Computed values

## CH4(ads) on clean Nb(110), associative (non-dissociative) adsorption at 0.81 nm⁻²
r2SCAN+rVV10 results
net Bader charge on the adsorbate: -0.06 e
work function change on adsorption: -0.25 eV

## non-crystalline In–Ga–Zn oxide with [In]:[Ga]:[Zn] = 3:2:1, In atom (bonded to 6 O at 2.12 to 2.64 Å), quenched structure 8, no defects
DFT-r2SCAN results
remark: such values missed their lab check, which had only other elements; a learned potential made the glass
quadrupole coupling C_Q of ¹¹⁵In: 208 MHz
field-gradient asymmetry η: 0.34

## HfO2 in Pca21, interstitial O next to interstitial O, charge -1, spin 1/2, about C1 symmetry, nucleus: Hf with 9 O at 2.03 to 2.85 Å, 2.08 Å from the atom with the most spin
r2SCAN on HSE06 geometries results
remark: this charge is never the stable one; the electron may be partly the host's own; the isotropic part lacks core polarization
isotropic ¹⁷⁷Hf hyperfine coupling a: -24.2 MHz
axial ¹⁷⁷Hf hyperfine coupling b (A∥ = a + 2b): 0.88 MHz

## a perfect crystal of hcp Ru, pulled normal to (11-22) at 0 K with the lateral lattice held and no shear, in its smallest cell, which allows no slip
RPBE results
remark: not checked against measurements
ideal tensile strength (the highest normal stress): 42.5 GPa